Simulation summary

Compound  Space group  System  Method  Result  observed
BaSr2Sc2O6  I4/mmm  -  r2SCAN+D3(BJ)-ATM  direction-averaged hole mass m_h (harmonic mean) 1.361 mₑ  -
CdS  R3m  at 1.5 GPa  PBEsol  direction-averaged hole mass m_h (harmonic mean) 0.323 mₑ  CdS (phase not stated) at ambient pressure: hole mass = 0.8 m_e (weighted average)
Bi3InS6  R-3m  R-3m order with 17% unlike pairs  r2SCAN+D3(BJ)  direction-averaged hole mass m_h (harmonic mean) 0.658 mₑ; relative energy E_rel (reference: R3m ordering) 0.518 meV atom⁻¹  -
MgHg2Be2Te5  R3m  at 1 GPa  r²SCAN  direction-averaged hole mass m_h (harmonic mean) 0.297 mₑ  -